Simulation summary

When a Zn atom (neighbours O at 1.92, 1.93, 2.06 and 2.18 Å; nearest metal Zn at 2.86 Å; 2.28 Å from the defect) at an O vacancy (charge +2; the missing O was bonded to 1 In, 1 Ga and 2 Zn; nearest metals Zn at 2.1 Å, In at 2.2 Å, Zn at 2.3 Å, Ga at 2.6 Å and Ga at 3.6 Å) in a-InGaZnO4 (cooling rate 3 K/ps) is calculated with DFT-r2SCAN (remark: such values missed their lab check; a learned potential made the glass; includes a lasting rearrangement of the glass; the sign means little, as η is near 1), the electric quadrupole interaction constant C_Q(⁶⁷Zn) is -19.8 MHz and the quadrupolar asymmetry is 0.91. We ran ωB97M-V//r2SCAN+rVV10 on the reaction [C4H9O3P]H* + Hf(NMe2)4 → [C4H9O3P]Hf(NMe2)3* + HNMe2 (Hf(NMe2)4 = tetrakis(dimethylamido)hafnium) at a full inhibitor layer of butylphosphonic acid (bound by BuPO3H2 + OH* → PC4H10O3* + H2O; 0.7 per nm²) on methylated amorphous SiO2 as a model for SiOCH, with 2.8 Si–CH3 nm⁻² and 1.4 OH nm⁻² (A = 1.45 nm² per cell) (remark: not checked against measurements; from a constrained structure, not a true saddle; one patch of a glass that a learned potential made; the slab may have a lower form) and found that its energy of the transition state with respect to the separated reactants is -1.03 eV. When F_ad on Mo(111) is calculated with rev-vdW-DF2 (remark: this method missed its lab check), the adsorption energy ΔE_ads (exothermic negative) is -5.37 eV and the formation energy w.r.t. HF(g) + H2(g) is -1.48 eV. When the reaction O-H* + MoO2Cl2 → O-MoO2Cl* + HCl at a full inhibitor layer of 1-octanethiol (bound by OctSH + OH* → C8H17S* + H2O; 4.5 per nm²) on amorphous Al2O3 with 7.2 OH/nm² (surface cell area 1.11 nm², p = 10 Pa) is calculated with transition-state theory on optB88-vdW//r2SCAN+rVV10 (remark: not checked against measurements; an unconfirmed saddle; one patch of a glass that a learned potential made; the slab has a lower form; with estimated vibrations), the log10 k_fwd (k_fwd in s⁻¹, adsorbed reactant) at 400 °C is -1.6. When gaseous TaHF⁺ (triplet, cation of: fluorohydridotantalum) is calculated with B2GP-PLYP-D3(BJ)//ωB97X-D3(BJ) (remark: the singlet is spin-contaminated, so the true gap is probably about twice this), the electronic energy difference (singlet minus triplet) is 0.26 eV. We ran a collision-limit estimate on PBE0-D3(BJ) on the gas-phase reaction Ti(NMe2)3(OEt) → Ti(NMe2)2(OEt) + NMe2 (remark: not checked against measurements) and found that its log10 of an upper bound on the high-pressure rate constant in s⁻¹ at 200 °C is -13.6, its log10 of an upper bound on the high-pressure rate constant in s⁻¹ at 300 °C is -7.7 and its log10 of an upper bound on the high-pressure rate constant in s⁻¹ at 400 °C is -3.6. When the W_3 cluster on the clean wurtzite ZnO(10-10) surface (prior to any reaction with the substrate) is calculated with rev-vdW-DF2 (remark: the same calculation in r2SCAN+rVV10 missed its lab check; rests on an intact structure that is metastable against reacting with the surface), the energy of the heaped or upright form less the flat-lying form is 0.01 eV. We ran PBEsol ΔSCF on r2SCAN+rVV10 geometries on an N atom (in C6H18N3Si; bonded to 2 C and Si) of reacted SiH(NMe2)3 (split into C6H18N3Si (on Ru) and H (on Ru)) on adsorbate-free Ru(0001) (0.99 nm⁻² coverage) (remark: not checked against measurements; other products may be lower; the hole is probably overscreened in this small cell) and found that its N 1s XPS chemical shift vs. gas-phase SiH[N(CH3)2]3 (N bonded to 2 C and Si) after adding the surface's pre-adsorption work function is -0.21 eV. When Ga on Si's site next to interstitial Fe in diamond cubic Si in Fd-3m (charge 0, spin 3/2, about C3v symmetry, nucleus: Si with 3 Si at 2.35 to 2.39 Å, 1 Ga at 2.44 Å and 1 Fe at 2.69 Å, 2.69 Å from the atom with the most spin, mean of 3 alike) is calculated with r2SCAN on HSE06 geometries, the spin-up minus spin-down electron count in the atom's Voronoi cell is 0.028 electrons. When an O atom (neighbours Zn at 1.92 Å (which has 5 O), Ga at 2.06 Å (6 O), Zn at 2.08 Å (4 O), In at 2.12 Å (6 O)) in non-crystalline In–Ga–Zn oxide with [In]:[Ga]:[Zn] = 1:1:2 (defect-free, melt-quenched sample 2, broadened by 1 eV, energy scale aligned to the experimental peak of ZnO) is calculated with LAK with a full core hole on r2SCAN geometries (remark: such values missed their lab check; a learned potential made the glass), the E_onset (O K-edge, σ = 0.25 Mb) is 532.15 eV, the O K-edge absorption centroid position in the 528–548 eV window is 538.65 eV, the energy position of peak 1 of 3 in the O K-edge X-ray absorption near-edge structure is 535.1 eV, the O K-edge absorption peak energy (2nd of 3 peaks) is 538.0 eV and the O K-edge absorption peak energy (3rd of 3 peaks) is 546.5 eV. We ran r2SCAN+rVV10 on perovskite SrTiO3 with 1 Mg for Ti and 2 Nb for Ti in 4 formula units (lowest arrangement found, stress-free, space group P1, pseudocubic axes a ≤ b ≤ c) (remark: not checked against measurements; functionals disagree on how polar it is; omits the quantum motion that keeps real SrTiO3 non-polar; includes local shifts around the defects) and found that its site-averaged Ti polar displacement δa is 0.023 Å, its average polar displacement of Ti along b is 0.071 Å and its average c-axis polar displacement of titanium atoms is 0.081 Å. We ran transition-state theory with Eckart tunneling on ωB97M-V//ωB97X-D3(BJ) on the gas-phase reaction HfCpCl3 + Si(NH2)(OSiH3)3 → Hf(NH2)CpCl2 + SiCl(OSiH3)3 (second reactant: a molecular model of an amino group on oxide; surface modeled: silicon oxynitride) (remark: not checked against measurements; another of the model's groups binds in the highest saddle, which may lie too low) and found that its log10 of the fraction of collisions leading to reaction at 100 °C (high-pressure limit) is -13.4, its log10 of the fraction of collisions leading to reaction at 200 °C (high-pressure limit) is -12.7, its log10 of the fraction of collisions leading to reaction at 300 °C (high-pressure limit) is -12.2 and its log10 of the fraction of collisions leading to reaction at 400 °C (high-pressure limit) is -11.8.